According to PBEsol, a (110) slab of ZnCN2 (I-42d) (thickness t = 12.4 Å) has an electron affinity of 3.03 eV.
At the r²SCAN level, a Sr_{Cd} center in CdCN2 (R-3m) (1 out of 13) shows a lattice parameter along the a axis of 3.575 Å, a length of lattice vector c of 14.60 Å, a doped-site bond distance d_avg, averaged over the 6 nearest neighbours of 2.564 Å and a per-atom volume change ΔV/V0 of 1.880 %.
At the HSE06 level, a (001) thin film of Sn2PdLa8 (thickness t ≈ 13 Å (ordered-cell indices)) shows a DOS near EF (about ±0.2 eV) of 0.737 states/eV per atom.
At the r²SCAN+rVV10 level, a (001) slab of VZnO3 (P-1) (thickness t = 19.9 Å) shows a magnetization M of 0.20 μB/atom.
At the PBEsol level, a (010) slab of AlInBSb3 (Imm2) (thickness t = 8.3 Å) shows a theoretical band gap of 0.00 eV.
At the LDA level, an Al_{Cu}× center (10-fold site) in Al2Cu9Y3 (C2/m) (28 atoms/cell) shows a DOS near EF (about ±0.4 eV) of 0.504 states/eV per atom.
At the PBEsol level, an In_{Cd} center in ordered CsMg0.5Cd0.5P (P-4m2) (1 out of 8) shows an energy of substitution of 0.55 eV.
At the r²SCAN0 level, a V_{Te}× center (site 2 of 3) in ordered W0.5Mo0.5S1.25Te0.75 (Pm) (24 atoms/cell) shows a theoretical max. energy gap near EF of 1.206 eV and a theoretical energy of the lowest unoccupied state relative to the highest occupied state of 1.206 eV.